DFT results

- HfTaNb$_{2}$N$_{4}$ in P3m1: PBE enthalpy of formation -1.21 eV per atom
- Al2TeSe, Pb substituting for Al (next to 1 Al and 3 Te) in a sheet, 1 in 18: PBE (remark: doubtful: the moment doesn't fit the electron count, so bands are partly filled on this k-mesh) total spin magnetic moment of the cell 0.500 μB, largest local magnetic moment (spin contribution) 0.061 μB
- B$_{2}$PN in Cm: LDA ρ$_{calc}$ 3.279 g/cm3, average nearest-neighbor distance 1.681 Å, lattice parameter along the a axis 10.56 Å, cell length b 2.855 Å, unit-cell edge length c 5.001 Å, ∠(a, c) of the conventional cell 116.6 deg
- Ga$_{2}$AlSb$_{3}$ in Imm2, (010) face, film thickness 13.0 Å: RPBE valence band maximum below the vacuum level 4.37 eV